According to r²SCAN, the (11-20) surface of Sn2Si3C2Ge3 in R3m (3.7 Å film) has an avg. NN distance rNN of 2.094 Å, a slab thickness between the outermost nuclei of 2.881 Å and a closest atom–atom distance of 1.778 Å. According to GGA-PBEsol, a (11-20)-oriented BAlN2 surface in No. 156 (4.3 Å film) has an avg. NN distance rNN of 1.576 Å, a slab thickness between the outermost nuclei of 3.074 Å and a closest atom–atom distance of 1.430 Å. According to GGA-PBEsol, a (11-20)-oriented GaAlAsSb surface in No. 160 (8.3 Å film) has an avg. NN distance rNN of 2.494 Å, a slab thickness between the outermost nuclei of 7.187 Å and a closest atom–atom distance of 2.436 Å. According to GGA-PBE, a (010)-oriented Pd2Zn surface in No. 62 (8.4 Å film) has an avg. NN distance rNN of 2.582 Å, a slab thickness between the outermost nuclei of 6.321 Å and a closest atom–atom distance of 2.566 Å. According to GGA-PBE, a (001)-oriented B1 TaC surface (13.4 Å film) has an avg. NN distance rNN of 2.182 Å, a slab thickness between the outermost nuclei of 11.33 Å and a closest atom–atom distance of 2.079 Å. According to GGA-PBEsol, a (110)-oriented MoFeCuMg surface in No. 99 (3.7 Å film) has an avg. NN distance rNN of 2.480 Å, a slab thickness between the outermost nuclei of 2.351 Å and a closest atom–atom distance of 2.363 Å. At the GGA-PBEsol level, an atomically thin sheet of MoSeTe shows an avg. NN distance rNN of 2.575 Å, a thickness t measured between outermost atomic centres of 3.728 Å, a unit-cell parameter a of 3.381 Å, a lattice constant b of 17.51 Å and an avg. distance from Se to its 3 NNs of 2.523 Å. According to GGA-PBEsol, a (110)-oriented BeCo2Si surface in No. 225 (3.8 Å film) has an avg. NN distance rNN of 2.243 Å, a slab thickness between the outermost nuclei of 1.978 Å and a closest atom–atom distance of 2.223 Å. At the GGA-PBE level, a (001)-oriented WAl12 surface in No. 204 (11.4 Å film) shows an avg. NN distance rNN of 2.705 Å, a slab thickness between the outermost nuclei of 10.07 Å and a closest atom–atom distance of 2.626 Å. At the GGA-PBEsol level, a (010)-oriented baddeleyite-type HfO2 surface (5.2 Å film) shows an avg. NN distance rNN of 1.957 Å, a slab thickness between the outermost nuclei of 4.102 Å and a closest atom–atom distance of 1.906 Å. According to r²SCAN, the (11-20) surface of InGa2AlSb4 in R3m (11.0 Å film) has an avg. NN distance rNN of 2.670 Å, a slab thickness between the outermost nuclei of 9.843 Å and a closest atom–atom distance of 2.624 Å. At the GGA-PBEsol level, a (100)-oriented HfMoSi surface in No. 62 (10.4 Å film) shows an avg. NN distance rNN of 2.552 Å, a slab thickness between the outermost nuclei of 9.245 Å and a closest atom–atom distance of 2.403 Å. According to GGA-PBE, the (11-20) surface of Ag5In3 in P-3m1 (6.2 Å film) has an avg. NN distance rNN of 2.902 Å, a slab thickness between the outermost nuclei of 5.467 Å and a closest atom–atom distance of 2.809 Å. At the r²SCAN level, a (100)-oriented CsAuO surface in No. 63 (5.8 Å film) shows an avg. NN distance rNN of 2.284 Å, a slab thickness between the outermost nuclei of 3.233 Å and a closest atom–atom distance of 2.027 Å. According to GGA-PBEsol, a (100)-oriented KLaHf2O6 surface in No. 121 (8.5 Å film) has an avg. NN distance rNN of 2.115 Å, a slab thickness between the outermost nuclei of 7.635 Å and a closest atom–atom distance of 1.945 Å. According to GGA-PBEsol, a (11-20)-oriented S surface in No. 221 (12.5 Å film) has an avg. NN distance rNN of 2.457 Å, a slab thickness between the outermost nuclei of 10.46 Å and a closest atom–atom distance of 2.424 Å.